First-principles data

LDA gives ordered RbI₀.₂₅Cl₁.₇₅ (Amm2) a heat of formation of -1.51 eV per atom. LDA predicts that the NaHgSe(010) surface (C2/m) (8.0 Å thick film) has an ionization potential (IP) of 5.25 eV. vdW-DF-C09 predicts that Ag substituting for Pt (site 3 of 3) in TiVPt3Si5 (P3m1) (1 in 9) (remark: doubtful: it includes the strain energy of another functional's geometry) has a substitutional energy of 2.83 eV. MACE-MPA-0 (machine-learned potential) gives a neutral V_Co center (site 3 of 4) in TiMoCo₆ (Pmm2) (32-atom supercell, elemental reference states) a formation energy E_f of 1.68 eV. PBEsol predicts that Fe₅Pt₂Ni₅ (C2/m) has a near-Fermi-level density of states (DOS, window half-width ≈ 0.4 eV) of 0.968 states/eV per atom, a spin polarization ratio near the Fermi energy of -40.56 % and a largest atomic spin magnetic moment of 2.717 μ_B. SevenNet-l3i5 (machine-learned potential) predicts that the (010) surface of LiMnF4 (P21/c) (9.3 Å film) has a surface energy per unit area of 0.32 J m-2. HSE06 gives Ag₂₅Ge₂ (Immm) (dopants on nearby sites) (remark: doubtful) a near-Fermi-level density of states (DOS, window half-width ≈ 0.4 eV) of 0.196 states/eV per atom. PBEsol gives Cd substituting for Ga in Ag6ZnGa (P4/mmm) (1 in 4) a near-Fermi-level density of states (DOS, window half-width ≈ 0.4 eV) of 0.293 states/eV per atom. r2SCAN predicts that the Ag₄CuAl₃(110) surface (P2/m) (12.3 Å thick film) has a near-Fermi-level density of states (DOS, window half-width ≈ 0.2 eV) of 0.285 states/eV per atom. PET-OMat-S+D3(BJ) (machine-learned potential) gives the (010) surface of BiIn3S6 (P21/m) (7.7 Å film) a surface energy per unit area of 0.57 J m-2. MACE-MPA-0 (machine-learned potential) predicts that a Ga_Si center (site 2 of 2) in W₂TiSi₂C₅ (P3m1) (1 out of 8) has a substitutional energy of 1.28 eV. r2SCAN gives FeAlGe (I4mm) a largest atomic spin magnetic moment of 1.310 μ_B. PBEsol predicts that HfTaCrN₃ (C2/m) has a volume per atom of 10.2 Å^3/atom. HSE06 gives Rb2SnBr5Cl (I4mm) a heat of formation of -1.41 eV per atom. HSE06 gives N substituting for O in Hg2OCl (P-1) (1 in 8) a theoretical largest gap near E_F of 2.370 eV, a theoretical E_LUMO − E_HOMO of 2.370 eV, a total spin magnetic moment of the cell of 1 μ_B and a largest atomic spin magnetic moment of 0.782 μ_B. r²SCAN+rVV10 gives a neutral Ge_Ni center (site 2 of 3) in Y₂Ni₄SnGe₃ (P4̄m2) (30-atom host supercell) a near-Fermi-level density of states (DOS, window half-width ≈ 0.4 eV) of 0.443 states/eV per atom.